Calculations on the reaction SiH(CH3)3* → Si(CH3)3* + H* on Ir(111) precovered with 3.1 acac per nm² (1.61 nm² cell, acac: acetylacetonate) with harmonic transition-state theory on rev-vdW-DF2 (remark: this method missed its lab check on clean surfaces' barriers; the layer has a lower arrangement that the search missed; the barrier may be too high, as the path starts above the reactants' lowest state; the layer rearranges into a higher form than its reference, and a lower one may exist; the search may have missed a lower arrangement of the layer; may be too fast, as any rise to the separated fragments isn't counted) yield a log10(kf/s⁻¹) at 200 °C of -1.5, a log10(kf/s⁻¹) at 300 °C of 0.5, a log10(kf/s⁻¹) at 400 °C of 1.8 and a log₁₀ of the reaction probability per gas-surface collision at 300 °C, without blocking by the layer of -12.9.
Calculations on the decomposition of H2O* to OH* + H* over Al/Rh-terminated RhAl(110) in the presence of coadsorbed AlCl (3.0 nm⁻²) (1.01 nm² cell) with harmonic transition-state theory on RPBE//rev-vdW-DF2 (remark: the search may have missed a lower arrangement of the layer) yield a log10(kf/s⁻¹) at 200 °C of 6.4, a log10(kf/s⁻¹) at 300 °C of 7.5, a log10(kf/s⁻¹) at 400 °C of 8.2 and a base-10 logarithm of the per-site reverse rate constant in s⁻¹ at 300 °C and unit coverages of 4.6.
With harmonic transition-state theory on rev-vdW-DF2, we obtain for Si2H6(ads) → 2 SiH3(ads) on Mo(321) with 10.8 preadsorbed F atoms per nm² (1.11 nm² cell) (remark: this method missed its lab check on clean surfaces' barriers; an adsorbate has partly split; an adsorbed state may be short-lived; it may split as it lands; the layer rearranges into a higher form than its reference, and a lower one may exist; the barrier may be too low, as DFT didn't follow the whole path) a log10(kf/s⁻¹) at 200 °C of 5.2, a log10(kf/s⁻¹) at 300 °C of 6.5 and a log10(kf/s⁻¹) at 400 °C of 7.5.
Calculations on the reaction AlH(CH3)2* → AlH(CH3)* + CH3* on Al-terminated γ-TiAl(110) precovered with 7.3 I per nm² (1.37 nm² cell) with harmonic transition-state theory on r2SCAN+rVV10//rev-vdW-DF2 (remark: the same calculation in rev-vdW-DF2 missed its lab check on clean surfaces' barriers; the surface itself rearranges; the layer rearranges into a lower form than its reference; an adsorbed state may be short-lived; the layer has a lower arrangement that the search missed; the barrier may be too high, as the path starts above the reactants' lowest state; counts from the reactant's rearranged layer; the top may be too high, as its layer is in a higher form than the reactant's; the search may have missed a lower arrangement of the layer; may include a further rebuilding of the surface; no saddle was found on the path; the slab's lower magnetic state isn't used) yield a log10(kf/s⁻¹) at 200 °C of 3.1, a log10(kf/s⁻¹) at 300 °C of 4.9 and a log10(kf/s⁻¹) at 400 °C of 6.2.
Calculations on the loss of one H atom from adsorbed Ru(CH2CHCH2)2 to the Ru(0001) surface, leaving Ru(CH2CHCH2)(CH2CCH2)* and H* with harmonic transition-state theory on rev-vdW-DF2 (remark: this method missed its lab check on barriers) yield a log10(kf/s⁻¹) at 200 °C of 9.2, a log10(kf/s⁻¹) at 300 °C of 9.9, a log10(kf/s⁻¹) at 400 °C of 10.4 and a base-10 logarithm of the per-site reverse rate constant in s⁻¹ at 300 °C and unit coverages of 5.4.
Calculations on the reaction iPr-dad* → CH3CH(CH3)NCHCH* + CH3CH(CH3)N* on Al-terminated NiAl(100) (iPr-dad: 1,4-diisopropyl-1,4-diazabutadiene) with harmonic transition-state theory on optB88-vdW//rev-vdW-DF2 (remark: the same calculation in rev-vdW-DF2 missed its lab check on barriers) yield a log10(kf/s⁻¹) at 200 °C of 7.5, a log10(kf/s⁻¹) at 300 °C of 8.6, a log10(kf/s⁻¹) at 400 °C of 9.3, a base-10 logarithm of the per-site reverse rate constant in s⁻¹ at 300 °C and unit coverages of -0.1 and a log10 of the reaction probability per gas-surface collision at 300 °C of 0.0.
Calculations on Al(C2H5)(CH3)* → Al(CH3)* + C2H5* on D0₂₃ ZrAl3(110) (Al-terminated) with harmonic transition-state theory on r2SCAN+rVV10//rev-vdW-DF2 (remark: the same calculation in rev-vdW-DF2 missed its lab check on barriers) yield a log10(kf/s⁻¹) at 200 °C of 13.0, a log10(kf/s⁻¹) at 300 °C of 13.0, a log10(kf/s⁻¹) at 400 °C of 12.9 and a base-10 logarithm of the per-site reverse rate constant in s⁻¹ at 300 °C and unit coverages of 10.4.
With harmonic transition-state theory on r2SCAN+rVV10//rev-vdW-DF2, we obtain for the reaction SiCl3OCH(CH2N(CH3)2)(CH3)* → dmap* + SiCl3* on Ni/Si-terminated NiSi(010) (axes b < a < c) (dmap: 1-dimethylamino-2-propoxide) (remark: the same calculation in rev-vdW-DF2 missed its lab check on barriers; the surface itself rearranges; it probably has a faster way to split; only an estimate, as no saddle converged) a log10(kf/s⁻¹) at 200 °C of 2.4, a log10(kf/s⁻¹) at 300 °C of 4.1, a log10(kf/s⁻¹) at 400 °C of 5.3, a base-10 logarithm of the per-site reverse rate constant in s⁻¹ at 300 °C and unit coverages of -5.7 and a log10 of the reaction probability per gas-surface collision at 300 °C of -0.9.
Calculations on the reaction Ni(CH2CHCH2)2* → Ni(CH2CHCH2)* + CH2CHCH2* on Ni-terminated δ-Ni2Si(100) (axes b < a < c) precovered with 5.7 Cl per nm² (1.05 nm² cell) with harmonic transition-state theory on r2SCAN+rVV10//rev-vdW-DF2 (remark: the same calculation in rev-vdW-DF2 missed its lab check on clean surfaces' barriers; the saddle has no imaginary mode on a rigid slab; close to its periodic image, so may depend on the cell's size; may be too fast, as any rise to the separated fragments isn't counted) yield a log10(kf/s⁻¹) at 200 °C of 7.4, a log10(kf/s⁻¹) at 300 °C of 8.3, a log10(kf/s⁻¹) at 400 °C of 9.0 and a log₁₀ of the reaction probability per gas-surface collision at 300 °C, without blocking by the layer of 0.0.
Calculations on the reaction (CH3)2NNH2* → CH3N(CH3)NH* + H* on Pt(111) with harmonic transition-state theory on optB88-vdW//rev-vdW-DF2 (remark: the same calculation in rev-vdW-DF2 missed its lab check on barriers) yield a log10(kf/s⁻¹) at 200 °C of 3.6, a log10(kf/s⁻¹) at 300 °C of 5.1, a log10(kf/s⁻¹) at 400 °C of 6.1, a base-10 logarithm of the per-site reverse rate constant in s⁻¹ at 300 °C and unit coverages of 6.0 and a log10 of the reaction probability per gas-surface collision at 300 °C of 0.0.
Calculations on the reaction Cu(hfac)(cod)* → Cu(cod)* + hfac* on Al-terminated θ-CuAl2(001) precovered with 13.7 H per nm² (1.83 nm² cell, cod: 1,5-cyclooctadiene, hfac: hexafluoroacetylacetonate) with harmonic transition-state theory on rev-vdW-DF2 (remark: this method missed its lab check on clean surfaces' barriers; the surface itself rearranges; the layer rearranges into a higher form than its reference, and a lower one may exist; an adsorbed state may be short-lived; it may split as it lands; the barrier may be too high, as the path starts above the reactants' lowest state; the saddle has no imaginary mode on a rigid slab; may include a further rebuilding of the surface; may be too fast, as any rise to the separated fragments isn't counted) yield a log10(kf/s⁻¹) at 200 °C of 6.3, a log10(kf/s⁻¹) at 300 °C of 7.3 and a log10(kf/s⁻¹) at 400 °C of 8.0.
With harmonic transition-state theory on rev-vdW-DF2, we obtain for the reaction RhO(EtCp)* → RhO* + (EtCp)* on Rh(211) (remark: this method missed its lab check on barriers; a bond is so stretched that an adsorbate may be little more than its pieces) a log10(kf/s⁻¹) at 200 °C of 8.9, a log10(kf/s⁻¹) at 300 °C of 9.6 and a log10(kf/s⁻¹) at 400 °C of 10.1.
With harmonic transition-state theory on RPBE//rev-vdW-DF2, we obtain for the reaction SiH3Cl* → SiH2Cl* + H* on Si-terminated TaSi2(10-12) precovered with 3.9 N(CH3)2 per nm² (1.53 nm² cell) (remark: a pose with a barely broken bond is lower; an adsorbed state may be short-lived; the saddle has no imaginary mode on a rigid slab; the layer rearranges into a higher form than its reference, and a lower one may exist; the reactant is unbound in this method, so this means little) a log10(kf/s⁻¹) at 200 °C of 5.2, a log10(kf/s⁻¹) at 300 °C of 6.2 and a log10(kf/s⁻¹) at 400 °C of 6.9.
Calculations on the reaction MoO2Br2* → MoO2Br* + Br* on Si-terminated Mo3Si(110) precovered with 8.9 Si per nm² (1.35 nm² cell) with harmonic transition-state theory on r2SCAN+rVV10//rev-vdW-DF2 (remark: the same calculation in rev-vdW-DF2 missed its lab check on clean surfaces' barriers; may be too fast, as any rise to the separated fragments isn't counted) yield a log10(kf/s⁻¹) at 200 °C of 10.0, a log10(kf/s⁻¹) at 300 °C of 10.5, a log10(kf/s⁻¹) at 400 °C of 10.8 and a log10 of the reaction probability per gas-surface collision at 300 °C of 0.0.
Calculations on *WO2(C2H5)Cl + *H → *WO2Cl + *C2H6 on W(110) with harmonic transition-state theory on rev-vdW-DF2 (remark: this method missed its lab check on barriers) yield a log10 of the forward reaction rate per site in s⁻¹ at unit coverages and 200 °C of -3.0, a log10 of the forward reaction rate per site in s⁻¹ at unit coverages and 300 °C of -0.1, a log10 of the forward reaction rate per site in s⁻¹ at unit coverages and 400 °C of 1.9 and a base-10 logarithm of the per-site reverse rate constant in s⁻¹ at 300 °C and unit coverages of 1.4.
Calculations on the reaction C2H4* → 2 CH2* on Co/Si-terminated CoSi2(110) with harmonic transition-state theory on rev-vdW-DF2 (remark: this method missed its lab check on barriers) yield a log10(kf/s⁻¹) at 200 °C of 0.1, a log10(kf/s⁻¹) at 300 °C of 2.4, a log10(kf/s⁻¹) at 400 °C of 4.0, a base-10 logarithm of the per-site reverse rate constant in s⁻¹ at 300 °C and unit coverages of 0.3 and a log10 of the reaction probability per gas-surface collision at 300 °C of -2.7.
With harmonic transition-state theory on optB88-vdW//rev-vdW-DF2, we obtain for the reaction H2* + Cl* → HCl* + H* on Al-terminated Ni2Al3(10-11) (remark: the same calculation in rev-vdW-DF2 missed its lab check on barriers) a log10 of the forward reaction rate per site in s⁻¹ at unit coverages and 200 °C of -5.2, a log10 of the forward reaction rate per site in s⁻¹ at unit coverages and 300 °C of -2.7, a log10 of the forward reaction rate per site in s⁻¹ at unit coverages and 400 °C of -1.0 and a base-10 logarithm of the per-site reverse rate constant in s⁻¹ at 300 °C and unit coverages of 11.7.
Calculations on the reaction Hf(cyclo[CCHCHCHCH])(Cp)* → Hf(cyclo[CCHCHCHCH])* + (Cp)* on Hf/N-terminated HfN(100) with harmonic transition-state theory on optB88-vdW//rev-vdW-DF2 (remark: the same calculation in rev-vdW-DF2 missed its lab check on barriers; DFT didn't follow the whole path) yield a log10(kf/s⁻¹) at 200 °C of -0.4, a log10(kf/s⁻¹) at 300 °C of 1.9 and a log10(kf/s⁻¹) at 400 °C of 3.5.
With harmonic transition-state theory on rev-vdW-DF2, we obtain for MoO2Br2(a) → MoOBr2(a) + O(a) on Si-terminated t-MoSi2(112) predosed to a coverage of 8.1 Cl atoms/nm² (1.24 nm² cell) (remark: this method missed its lab check on clean surfaces' barriers; the surface itself rearranges; an adsorbed state may be short-lived; the layer has a lower arrangement that the search missed; the layer rearranges into a higher form than its reference, and a lower one may exist; may include a further rebuilding of the surface; may be too fast, as any rise to the separated fragments isn't counted) a log10(kf/s⁻¹) at 200 °C of 9.8, a log10(kf/s⁻¹) at 300 °C of 10.1 and a log10(kf/s⁻¹) at 400 °C of 10.2.
With harmonic transition-state theory on rev-vdW-DF2, we obtain for the reaction SiCH3* → CH3* + Si* on Sc/Si-terminated ScSi(010) (axes c < a < b) (remark: this method missed its lab check on barriers) a log10(kf/s⁻¹) at 200 °C of 8.2, a log10(kf/s⁻¹) at 300 °C of 9.3, a log10(kf/s⁻¹) at 400 °C of 10.0 and a base-10 logarithm of the per-site reverse rate constant in s⁻¹ at 300 °C and unit coverages of 5.5.
With harmonic transition-state theory on RPBE//rev-vdW-DF2, we obtain for the step in which adsorbed MoF5 and adsorbed SiI3 react to give adsorbed MoF4 and adsorbed SiFI3 on Si-terminated Mo5Si3(110) a log10 of the forward reaction rate per site in s⁻¹ at unit coverages and 200 °C of 7.0, a log10 of the forward reaction rate per site in s⁻¹ at unit coverages and 300 °C of 8.1 and a log10 of the forward reaction rate per site in s⁻¹ at unit coverages and 400 °C of 9.0.
Calculations on the reaction H2* + Cl* → HCl* + H* on Ru/Si-terminated CsCl-type RuSi(110) precovered with 8.2 Cl per nm² (0.97 nm² cell) with harmonic transition-state theory on RPBE//rev-vdW-DF2 (remark: the layer rearranges into a higher form than its reference, and a lower one may exist; the surface itself rearranges; the layer has a lower arrangement that the search missed; the search may have missed a lower arrangement of the layer) yield a log10 of the forward reaction rate per site in s⁻¹ at unit coverages and 200 °C of 2.8, a log10 of the forward reaction rate per site in s⁻¹ at unit coverages and 300 °C of 4.5 and a log10 of the forward reaction rate per site in s⁻¹ at unit coverages and 400 °C of 5.8.
With harmonic transition-state theory on r2SCAN+rVV10//rev-vdW-DF2, we obtain for the HfSi(210) surface reaction SiH3I* → SiH2I* + H* (Si-terminated slab, cell edges b < c < a) (remark: the same calculation in rev-vdW-DF2 missed its lab check on barriers; the barrier may be far too high, as the path may not begin at the reactant's lowest pose; it probably has a faster way to split) a log10(kf/s⁻¹) at 200 °C of 7.9, a log10(kf/s⁻¹) at 300 °C of 8.9, a log10(kf/s⁻¹) at 400 °C of 9.6, a base-10 logarithm of the per-site reverse rate constant in s⁻¹ at 300 °C and unit coverages of 9.4 and a log10 of the reaction probability per gas-surface collision at 300 °C of 0.0.
With harmonic transition-state theory on optB88-vdW//rev-vdW-DF2, we obtain for splitting of Rh(CH2CHCH2)(CO)2* into Rh(CH2CCH2)(CO)2* and H* on Si-terminated RhSi(011) in the MnP structure type, indexed with b < a < c, precovered by 12.6 Si per square nanometre (1.58 nm² cell) (remark: the same calculation in rev-vdW-DF2 missed its lab check on clean surfaces' barriers; an adsorbed state may be short-lived; the barrier may be too high, as the path starts above the reactants' lowest state; the search may have missed a lower arrangement of the layer; may be too fast, as any rise to the separated fragments isn't counted) a log10(kf/s⁻¹) at 200 °C of -5.9, a log10(kf/s⁻¹) at 300 °C of -2.5 and a log10(kf/s⁻¹) at 400 °C of -0.2.